crystal & symmetry & system & theory & remark & result \\
\hline
niobium disilicide & P6$_{2}$22, No. 180 & substitutional W impurity at the Nb site & GGA-PBEsol & not checked against measurements & relative formation energy of W (most stable site = 0) under extreme Nb-rich conditions, at which a native defect forms at no energy cost 0.21 eV; relative formation energy of W (most stable site = 0) under extreme Si-rich conditions, at which a native defect forms at no energy cost 0.00 eV; formation energy relative to the most stable W site, at the midpoint of the chemical potential range 0.00 eV \\
amorphous HfO2 with 6.7 OH per nm² & - & reaction O-H* + HfCp2Cl2 → O-Hf(C5H5)2Cl* + HCl (HfCp2Cl2 = dichlorobis(cyclopentadienyl)hafnium) at a full inhibitor layer of bis(dimethylamino)dimethylsilane (bound by SiMe2(NMe2)2 + H* → SiC4H12N* + C2H7N; 1.7 per nm²), less one molecule per cell,, 1.19 nm² cell, gas at 10 Pa & transition-state theory on HSE06-D3(BJ)//r²SCAN+rVV10 & not checked against measurements; from a constrained structure, not a true saddle; one patch of a glass that a learned potential made; with estimated vibrations & base-10 logarithm of the per-site net rate in s⁻¹ at 150 °C, assuming no competing reactions -4.0; base-10 logarithm of the per-site net rate in s⁻¹ at 250 °C, assuming no competing reactions -0.7; base-10 logarithm of the per-site net rate in s⁻¹ at 350 °C, assuming no competing reactions 0.1 \\
one Ga atom on free-standing pristine monolayer 1T-SnS2 & - & - & r²SCAN+rVV10 & not checked against measurements & energy barrier for passing through the monolayer from its lowest-energy site 3.64 eV \\
bare Si(100)-p(2×2) surface with asymmetric dimers & - & one impact of a neutral 50 eV Ar atom, incident at 75° from the normal, on a line that passes 0.90 Å from Si at the top and 1.96 Å from Si 0.7 Å below the top, slab at 0 K, depths below the host's highest atom, negative above it & r²SCAN molecular dynamics & one trajectory, not a mean & PE gain (t = 26 fs) 0.25 eV; PE gain (t = 30.2 fs) 0.16 eV; PE gain (t = 51.2 fs) 1.51 eV; PE gain (t = 61.8 fs) 9.50 eV; PE gain (t = 69.6 fs) 4.51 eV; PE gain (t = 88.8 fs) 3.85 eV \\
glassy Y$_{2}$O$_{3}$ & - & reaction Y-O + H2O → Y-OH + H-O of one molecule with one Y-O bond, at one 2.27 Å bond picked for a low product and as typical, with the attacked Y bonded to 7 O, and the leaving O to 4 Y at angles of 93°, 123° and 133° to the bond & r²SCAN+rVV10 & this method missed its lab check on reaction energies; a learned potential made the glass; other bonds change too; the search is unsure in glasses with a metal; the attacked bond doesn't fully break & product-state energy with the free molecule plus empty glass as the zero of energy (negative = more stable) -1.60 eV \\
oxygen vacancy near the a-SiO$_{2}$/a-InGaZnO$_{4}$ interface & - & 1.2 Å deep in the a-InGaZnO$_{4}$ layer measured from interface 2, bonded to 3 In & HSE & one site in one model; this method missed its lab check & one third of the trace of the 115In hyperfine tensor A, atom with the most spin, charge state +1 6804.7 MHz \\
lone Mo adatom on two epitaxial Ru monolayers strained to the in-plane lattice of the underlying Cu(111) & - & - & transition-state theory on r²SCAN+rVV10 & not checked against measurements; the adatom is partly embedded, or the surface buckles under it; probably depends on the cell's size; the slab's magnetism may be an artefact; the added element's arrangement is assumed; the prefactor is assumed, and may be tenfold off & surface exchange rate per path for the adatom at 25 °C 2.8e-08 s⁻¹; surface exchange rate per path for the adatom at 100 °C 0.00043 s⁻¹; surface exchange rate per path for the adatom at 250 °C 27 s⁻¹; surface exchange rate per path for the adatom at 400 °C 14000 s⁻¹ \\
tungsten carbide & P$\bar{6}$m2, No. 187 & random substitution of tungsten by silicon, 6% of W sites, equivalent to 2.9 per 100 total lattice sites & GGA-PBEsol & - & typical Si–Si NN distance 5.26 Å; typical nearest-neighbor distance from Si to W 2.76 Å; typical nearest-neighbor distance from Si to C 2.13 Å; typical W–W NN distance 2.82 Å; typical nearest-neighbor distance from W to C 2.17 Å; typical C–C NN distance 2.80 Å \\
(001)-oriented polar orthorhombic Hf$_{0.5}$Zr$_{0.5}$O$_{2}$ (space group Pca2_1) between short-circuited (110)-oriented molybdenum electrodes & - & 8 cation monolayers of ordered alloy, misfit taken up by straining the bcc Mo, abrupt interfaces, no domain walls, 1/2 ML of N added at the top interface (ML = one per outermost cation), upward polarization referred to cubic fluorite & RPBE on r²SCAN+rVV10 geometries & the same calculation in HSE06 missed its lab check & electron barrier height for polarization directed away from the interface 1.46 eV; Φ$_{n}$ (P pointing toward the interface) 1.41 eV; p-type Schottky barrier with polarisation pointing away from the interface 2.70 eV; E$_{F}$ − E$_{V}$ at the interface that the polarisation points towards 2.75 eV \\
bare β-Si3N4(0001) & - & S atom (bonded to 2 H, and to Si of the surface) of intact adsorbed H2S, coverage 0.67 per nm² & PBEsol ΔSCF on r²SCAN+rVV10 geometries & not checked against measurements; the surface is metastable, as it has a lower form; at best metastable, as a reacted form is lower & S 2p3/2 binding energy shift relative to S bonded to 2 H in gas-phase H$_{2}$S 0.60 eV \\
the reaction Ru(dmbd)(CO)3* → Ru(dmbd)(CO)2* + CO* on Ru(0001) precovered with 7.5 O per nm² & - & 1.59 nm² cell, dmbd: 2,3-dimethylbutadiene & rev-vdW-DF2 & this method missed its lab check on clean surfaces' barriers; an adsorbed state may be short-lived & E$_{a}$ from the adsorbed reactant 0.30 eV \\
a 4-atom Ru cluster on bare wurtzite ZnO(10-10) & - & lowest form found, unreacted with the surface & r²SCAN+rVV10 & this method missed its lab check; rests on an intact structure that is metastable against reacting with the surface; its magnetic state differs between methods & −E$_{form}$ per atom of the adsorbed cluster, relative to isolated adatoms (positive = stable) 1.62 eV; detachment energy of one atom to an isolated adatom 2.03 eV; reaction energy for dissociation into adsorbed fragments of 2 and 2 atoms 2.13 eV \\
reaction SiH2SiH2* → 2 SiH2* on Co/Si-terminated CoSi(100) precovered with 12.8 Si per nm² & - & surface cell area 1.17 nm² & optB88-vdW//rev-vdW-DF2 & the same calculation in rev-vdW-DF2 missed its lab check on clean surfaces' barriers; the surface itself rearranges & E$_{a}$ from the adsorbed reactant 1.26 eV \\
amorphous HfO2 on amorphous In2O3 & - & mean line of the regular In atoms inside the amorphous In2O3 in a stack & r²SCAN ΔSCF on HSE06 geometries & one small model of the interface & In 3d BE shift with respect to InCl$_{3}$ vapour (energy zero: a-In$_{2}$O$_{3}$ valence band maximum for the solid, vacuum level for the vapour) -10.57 eV \\
O impurity in a Σ7 [$\bar{1}$11](321) symmetric tilt boundary of FCC Rh & - & interstitial dopant, areal concentration 3.7×10¹⁸ m⁻² & r²SCAN & the solute changed the boundary's structure & smallest distance between an oxygen atom and any rhodium atom 1.95 Å; q$_{Bader}$(O solute) -0.86 e; dilation normal to the GB plane relative to the clean GB 0.27 Å \\
diamond (carbon) & - & F at an interstitial site, at the energy minimum of the migration path & HSE & the same calculation in r2SCAN missed its lab check & lowest principal value of the force dipole tensor at defect charge q = +1, Fermi level at the top of the valence band (positive when it dilates the crystal) 9.2 eV; second-largest principal value of the elastic dipole tensor P$_{ij}$ at q = +1 with the Fermi level at the valence band edge (positive sign for expansion) 11.4 eV; largest principal value of the elastic dipole tensor in charge state +1 with the Fermi level at the VBM (positive for lattice expansion) 68.8 eV \\
(223) scandium trialuminide surface & - & L12 structure, unreconstructed, vicinal to (111), lowest-energy edge termination in PBEsol at midway chemical potentials, whose least coordinated atom is Sc with 7 neighbours, with 0.33 more Sc atoms per period than the crystal and its terraces would have & RPBE on rescaled PBEsol geometries & not checked against measurements & E$_{surf}$ (chemical potentials midway between the pure elements' limits) 1.21 J/m² \\
bare (111)-oriented bixbyite In$_{2}$O$_{3}$ surface & - & etch step CF4(g) → CF3 (on 1 O) + F (on 2 In) (CF4 breaking its C-F bond), 1.78 nm² surface cell & rev-vdW-DF2//r²SCAN+rVV10 & not checked against measurements & adsorption energy E$_{ads}$ before reaction (negative = exothermic) -0.23 eV; E(product) − E(separated reactants) -1.99 eV \\
glassy SiO$_{2}$ & - & one CO2 molecule, at the transition state in the bottleneck of one simulation cell, within a ring of 8 Si and 8 O, centered 2.31 Å from the nearest atom of the unperturbed glass, shortest contact C···O 2.62 Å & r²SCAN+rVV10 & a learned potential made the glass & overall charge on the molecule by Bader partitioning -0.03 e; length of the molecule's longest bond 1.168 Å; largest single-atom displacement of the glass network 0.54 Å; ΔE$_{strain}$ of the amorphous host 0.40 eV \\
pristine W(110) & - & reaction HfI4 → HfI4* (between the inhibitors) at a full inhibitor layer of (dimethylamino)trimethylsilane (bound by SiMe3(NMe2) → SiC5H14N* + ½ H2; 2.0 per nm²), 10 Pa gas pressure, 1.48 nm² cell & transition-state theory on rev-vdW-DF2//r²SCAN+rVV10 & not checked against measurements; from a constrained structure, not a true saddle; other bonds change too; the inhibitors move aside, over an unknown barrier; the top may be a constrained point on the way into the layer; with estimated vibrations & base-10 logarithm of the per-site net rate in s⁻¹ at 150 °C, assuming no competing reactions 0.6; base-10 logarithm of the per-site net rate in s⁻¹ at 250 °C, assuming no competing reactions 0.3; base-10 logarithm of the per-site net rate in s⁻¹ at 350 °C, assuming no competing reactions 0.1 \\
diffusion of the Al self-interstitial along the coincidence interface of NiAl(110) with two sheets of graphene & - & commensurate 9:20 surface cells, θ = 30°, ε(graphene) = 0.8%, -1.2% & r²SCAN+rVV10 & the same calculation in r2SCAN missed its lab check; an idealized interface; the defect's lowest form includes an antisite, and might come apart & excess migration barrier over bulk for the easiest direction 0.34 eV; migration barrier in the easiest direction minus the bulk's, plus the segregation energy -4.47 eV \\
B- and P-doped silica glass with B:P:Si = 3:2:14 (simulated as Si$_{28}$B$_{6}$P$_{4}$O$_{75}$) & - & one HF molecule, closest guest–host pair H···O at 1.49 Å, in one cell's bottleneck, bounded by a ring of 8 Si, 2 B and 10 O and centred 2.28 Å from the nearest atom of the glass without the guest & transition-state theory on r²SCAN+rVV10 & not checked against measurements; the glass is a bond-switching model; may hold only below about 10^1 Pa; for the intact gas, which may also react with the glass; uncertain by an order of magnitude or more; a real film may be far more permeable & log10 of that cell's dilute-gas permeability in mol/(m s Pa) at 25 °C -18.9 \\
dissociative (e,2e) reaction of gas-phase GaO(OH) leading to neutral Ga(OH) and the O⁺ ion & - & - & B2GP-PLYP-D3(BJ)//ωB97X-D3(BJ) & not checked against measurements & thermochemical threshold E$_{th}$(0 K) 16.92 eV \\
oxygen vacancy near the a-Al$_{2}$O$_{3}$/a-InGa$_{3}$Zn$_{2}$O$_{8}$ interface & - & mixed Ga/Zn coordination (1 Ga, 2 Zn), 2.6 Å inside a-InGa$_{3}$Zn$_{2}$O$_{8}$ from interface 1 & HSE & one site in one model; this method missed its lab check & one third of the trace of the 69Ga hyperfine tensor A, atom with the most spin, charge state +1 3001.1 MHz \\